{"compound": "CsKBr2", "space_group": "P-3m1", "system": "-0.75% biaxial strain in the (0001) plane", "method": "PET-OMat-S (machine-learned potential)", "remark": "without LO-TO splitting", "highest Γ-point phonon frequency [cm⁻¹]": 117}
{"compound": "tetragonal SnZrSr2O6", "space_group": "I4/m", "method": "SevenNet-0 (machine-learned potential)", "remark": "without LO-TO splitting", "highest Γ-point phonon frequency [cm⁻¹]": 746}